First-principles data

## Sc6SnAs2Se3 (space group C2/m), 119Sn Mössbauer spectrum
r2SCAN results
tin isomer shift referenced to SnO2 or CaSnO3: 1.95 mm/s
Sn quadrupole splitting: -0.33 mm/s
electric field gradient Vzz at Sn: 3.79 ×10²¹ V/m²
electric field gradient asymmetry η at the tin nucleus: 0.49

## ThPdIn (space group P-62m)
r2SCAN results
bulk modulus K: 107 GPa

## TeSe2 (space group P-3m1)
r2SCAN+rVV10 results
electric field gradient Vzz at Te: 2.52 ×10²¹ V/m²
electric field gradient asymmetry η at the tellurium nucleus: 0.00
electric field gradient Vzz at Se: 2.35 ×10²¹ V/m²
electric field gradient asymmetry η at the selenium nucleus: 0.00

## RbPa(PO4)2 (space group P-3)
r2SCAN results
energy spacing of the two uppermost valence bands: 0.00 eV

## Sr3Ce3NpN8 (space group R-3m)
r2SCAN results
number of electrons in occupied 5d states per Ce atom: 1.7
Ce 5d-band center vs. VBM (occupied states): -2.33 eV
number of electrons in occupied 4f states per Ce atom: 0.9
Ce 4f-band center vs. VBM (occupied states): -1.26 eV
number of electrons in occupied 6d states per Np atom: 1.9
Np 6d-band center vs. VBM (occupied states): -2.71 eV

## VAu2 (space group Immm)
r2SCAN results
Neel temperature: 397 K
magnetic ordering temperature in the mean-field approximation: 523 K
ΘCW: -773 K
energy width of the spin-wave spectrum: 145 meV
largest spin-wave velocity: 62 km s⁻¹

## Cs2AgF4 (space group Cmce)
r2SCAN results
electric field gradient Vzz at Cs: -1.62 ×10²¹ V/m²
electric field gradient asymmetry η at the cesium nucleus: 0.00
abs(CQ) for Cs: 0.134 MHz
position of the highest-frequency peak in the cesium NQR spectrum: 0.029 MHz
electric field gradient Vzz at Ag: -11.3 ×10²¹ V/m²
electric field gradient asymmetry η at the silver nucleus: 0.08

## BaSr6Bi3Fe3O16 (space group I4mm)
r2SCAN+U results
N(EF) including spin-orbit coupling: 0.14 per eV per atom